Computed values

Q: What does DFT-r2SCAN give for cubic LiMg<sub>2</sub>Au in Fm-3m?
A: The volume per atom is 17.4 Å³ per atom.

Q: What does Boltzmann equation in PET-MAD, on a structure that the potential relaxed and DFT didn't give for orthorhombic CsAgO<sub>2</sub> in Cmcm (temperature: 300)?
A: The mean LTC at 300 K (phonon Boltzmann equation, machine-learned force field) is 3.40 W/mK, the MLIP-BTE lattice thermal conductivity κ<sub>L</sub> in the best-conducting direction at 300 K is 8.04 W/mK, the phonon thermal conductivity κ<sub>ph</sub> in the direction where it is lowest, from the Boltzmann equation with an ML potential at 300 K is 0.82 W/mK, the highest-to-lowest directional ratio of lattice thermal conductivity κ<sub>l</sub> at 300 K obtained by solving the BTE with a machine learning potential (MLP) is 9.79, the orientation-averaged phonon thermal conductivity at 300 K excluding phonon-isotope scattering (BTE with MLIP force constants) is 3.43 W/mK and the mean relative phonon linewidth at 300 K (BTE, machine-learning potential) is 3.5 %.

Q: What does DFT-HSE06 give for orthorhombic IrSeBr in Pmmn?
A: The calculated E<sub>g</sub> is 0.63 eV.

Task: estimate the r²SCAN+rVV10 result for MoSeS in P3m1.
Answer: ΔH<sub>f</sub> -0.83 eV/atom

Q: What does DFT-r2SCAN give for Li5Hg3 in P4/mmm?
A: The planar-surface α<sub>s</sub> is 14 %, the −ε<sub>1</sub>/ε<sub>2</sub> at 633 nm is 2.79, the reflectivity at 633 nm is 87 %, the visible light transmittance of a film 10 nm thick is 39 %, the polarization-dependent reflectance difference (633 nm) is 0 points and the intermediate principal plasma energy normalized to the largest is 1.

Q: What does DFT-PBEsol give for tetragonal NaPd<sub>4</sub>InSi in P4/mmm?
A: The ΔH<sub>f</sub> is -0.47 eV/atom.

Q: What does DD-r²SCANH with spin-orbit coupling give for Sr2HfSnO6 in P21/c?
A: The lowest direct band-to-band transition energy minus band gap in DD-r2SCANH is 0.03 eV.

Q: What does DFT-r2SCAN give for orthorhombic PtSnS in Pmn2<sub>1</sub>?
A: The magnetic moment is 0.00 Bohr magnetons per atom.